DFT results

## RuCoAl (Cmcm), -0.8% biaxial strain in the (001) plane
HSE06 results
volume per atom: 13 A^3/atom

## GeSe2 (Pbcn)
MACE-MPA-0 (machine-learned potential) results
remark: doubtful: it relaxed to a cell whose proportions differ from the given one's by over 8%
volume per atom: 26 A^3/atom

## LiMgPtBi (F-43m)
HSE06 results
volume per atom: 18 A^3/atom

## Cd2 Hg2 Te5 Zn1 (R3m)
r2SCAN results
volume per atom: 34 A^3/atom